{"compound": "(100)-oriented GeY surface", "space_group": "Pnma", "system": "7.9-Å-thick slab", "method": "DFT-LDA", "remark": "doubtful: it includes the strain energy of another functional's geometry", "E_surf [J/m^2]": 1.78}
{"compound": "(110)-oriented Ni3RuY4 surface", "space_group": "P4/mmm", "system": "11.8-Å-thick slab", "method": "GGA-PBEsol", "E_surf [J/m^2]": 1.39}
{"compound": "Na", "space_group": "Im-3m", "system": "(111) surface, 14.5 Å film", "method": "r²SCAN", "E_surf [J/m^2]": 0.28, "measured": "Na (Im-3m): mean surface energy = 0.28 J/m²"}
{"compound": "(001)-oriented Si6TaV2 surface", "space_group": "C222", "system": "19.2-Å-thick slab", "method": "OFR2", "remark": "doubtful: it includes the strain energy of another functional's geometry", "E_surf [J/m^2]": 2.28}
{"compound": "(001)-oriented Cl3HgTl surface", "space_group": "Pnma", "system": "13.9-Å-thick slab", "method": "GGA-PBEsol", "E_surf [J/m^2]": 0.07}
{"compound": "(11-20)-oriented Cu2NiSr surface", "space_group": "R3m", "system": "10.3-Å-thick slab", "method": "AM05", "E_surf [J/m^2]": 1.42}
{"compound": "HgZn4S3Te2", "space_group": "Cm", "system": "(010) surface, 6.1 Å film", "method": "optPBE-vdW", "remark": "doubtful: it includes the strain energy of another functional's geometry", "E_surf [J/m^2]": 0.39}
{"compound": "(110)-oriented Cu2La3Zn surface", "space_group": "P4/mmm", "system": "5.1-Å-thick slab", "method": "r²SCAN", "E_surf [J/m^2]": 0.84}